DFT results

PBE0-D3(BJ) on r2SCAN+rVV10 geometries run on La2Si2O7 in the amorphous state, one Kr atom (remark: not checked against measurements; a learned potential made the glass; in some cells counted from a lower form of the glass) finished: median over 5 cells of the minimum solution energy (relative to the free gas, negative if bound) = 0.40 eV
HSE06 on r2SCAN+rVV10 geometries run on polar orthorhombic (Pca21) HfO2 with La on 6.25% of the cation sites and compensating vacancies on 1.56% of the O sites, lattice-matched to the polar phase's (001) plane under 0% biaxial strain, own minimum-energy orientation, cation disorder from a single Hf30La2O63 SQS (remark: not checked against measurements) finished: highest occupied level relative to that of the polar Pca2_1 film, aligned at the anions = 0.00 eV, conduction band minimum relative to that of the polar Pca21 film (aligned at the anions) = 0.00 eV